* cubic tungsten disilicide (#225): TPSS (remark: doubtful: it includes the strain energy of another functional's geometry) energy relative to the MoSi2 type structure 973.4 meV/atom